Hf2CCl2 (space group P-3m1) by DFT-r2SCAN => polarised reflectance contrast ΔR at 555 nm 21 points
BaC3F (space group P-3m1, No. 164) by DFT-r2SCAN => polarised reflectance contrast ΔR at 555 nm 72 points
MgZr2N3 (space group Pnma, No. 62) by DFT-r2SCAN => polarised reflectance contrast ΔR at 555 nm 4 points
Li2Ca6Sc4O11 (space group R-3m, No. 166), wavelength: 555, thickness: 200 by DFT-PBEsol => polarised reflectance contrast ΔR at 555 nm 13 points
perovskite SrFeO3 by DFT-r2SCAN => polarised reflectance contrast ΔR at 555 nm 0 points
Sr4Ta3VO12 (space group Im-3m, No. 229) by DFT-r2SCAN => polarised reflectance contrast ΔR at 555 nm 0 points
CsCu3SeS2 (space group P42/mmc, No. 131) by DFT-r2SCAN => polarised reflectance contrast ΔR at 555 nm 3 points
ScAlZr12N16 (space group P4/mmm) by DFT-r2SCAN => polarised reflectance contrast ΔR at 555 nm 2 points
Lu4Sc9Si2S11 (space group P-1, No. 2), wavelength: 555, thickness: 200 by DFT-r2SCAN => polarised reflectance contrast ΔR at 555 nm 2 points
Cu11Zn3GeS15 (space group Cm, No. 8) by DFT-r2SCAN => polarised reflectance contrast ΔR at 555 nm 1 points
AlTi4Si2N8 (space group R3m, No. 160), wavelength: 555, thickness: 200 by DFT-PBEsol => polarised reflectance contrast ΔR at 555 nm 5 points
Ga26O3N21 (space group Pm, No. 6), wavelength: 555, thickness: 200 by DFT-r2SCAN => polarised reflectance contrast ΔR at 555 nm 4 points
CaY3BiSe3 (space group Pm-3m, No. 221) by r²SCAN+rVV10 => polarised reflectance contrast ΔR at 555 nm 0 points
Li2Hf6CON6 (space group Fm-3m, No. 225) by DFT-r2SCAN => polarised reflectance contrast ΔR at 555 nm 0 points
K7GaAs2 (space group Immm, No. 71), wavelength: 555, thickness: 200 by DFT-r2SCAN => polarised reflectance contrast ΔR at 555 nm 4 points
LiZrSe2 (space group I41/amd) by DFT-r2SCAN => polarised reflectance contrast ΔR at 555 nm 4 points
Mg4Hf11N16 (space group I4/mmm, No. 139) by DFT-r2SCAN => polarised reflectance contrast ΔR at 555 nm 14 points
Na3AuB3H3 (space group Im-3) by DFT-r2SCAN => polarised reflectance contrast ΔR at 555 nm 0 points
LaCuAsO (space group P4/nmm, No. 129) by DFT-r2SCAN => polarised reflectance contrast ΔR at 555 nm 14 points
CaHfZrN3 (space group P-3m1, No. 164) by DFT-r2SCAN => polarised reflectance contrast ΔR at 555 nm 15 points
Zn3In20SnO32 (space group P-43m, No. 215) by r²SCAN+rVV10 => polarised reflectance contrast ΔR at 555 nm 0 points
Ti5Ge2N8 (space group R-3m) by DFT-r2SCAN => polarised reflectance contrast ΔR at 555 nm 3 points
Ca8FeGe (space group P4/nmm, No. 129), wavelength: 555, thickness: 10 by DFT-r2SCAN => polarised reflectance contrast ΔR at 555 nm 4 points
CaNi8F24 (space group Pm-3, No. 200), wavelength: 555, thickness: 200 by DFT-r2SCAN => polarised reflectance contrast ΔR at 555 nm 0 points
YMg3Hf12C4N12 (space group R-3m, No. 166) by DFT-r2SCAN => polarised reflectance contrast ΔR at 555 nm 0 points
Cs2GeH3 (space group P3m1, No. 156) by DFT-r2SCAN => polarised reflectance contrast ΔR at 555 nm 2 points
CaLu3CO3 (space group I4132) by DFT-r2SCAN => polarised reflectance contrast ΔR at 555 nm 0 points
MgZr3CN3 (space group Pm-3m, No. 221) by DFT-r2SCAN => polarised reflectance contrast ΔR at 555 nm 0 points
Ca2Th4P5 (space group I4/mmm, No. 139) by DFT-r2SCAN => polarised reflectance contrast ΔR at 555 nm 1 points
CaSc4Se4I2 (space group P-3m1, No. 164) by r²SCAN+rVV10 => polarised reflectance contrast ΔR at 555 nm 32 points
RbNaMgSb (space group P4/nmm, No. 129) by DFT-r2SCAN => polarised reflectance contrast ΔR at 555 nm 12 points
Cu2SCl (space group R3m, No. 160) by DFT-r2SCAN => polarised reflectance contrast ΔR at 555 nm 8 points